Formula; Symmetry; Case; Functional; Computed minimum vertical band gap [eV]
RbPbP; P63mc; -; Hartree-Fock; 5.457
rubidium silver thallium fluoride Rb2AgTlF6; Fm-3m, No. 225; -; MN15-L; 0.717
perovskite rubidium calcium hydride; -; (001) plane strained biaxially by +2.4%, remaining dimensions unchanged; evGW@r2SCAN; 7.427
Cs3 F3 Mo1 O3; R3, No. 146; -; HSEsol; 5.621